Calculated properties

Task: estimate the r2SCAN+rVV10 result for the Ag2Tb5Sb(111) surface [Fmmm].
Answer: E_surf 1.11 J m⁻²

Q: What does DFT-r2SCAN give for the V2CrO5(023) surface [Cmcm]?
A: The E_surf is 0.91 J m⁻².

Task: estimate the DFT-PBEsol result for the Ga2ZnTa(010) surface [Cmmm].
Answer: E_vac − EF 4.74 eV

Task: estimate the DFT-r2SCAN result for AlFe4Si3 [Im-3m].
Answer: net spin moment 0.00 μ_B/atom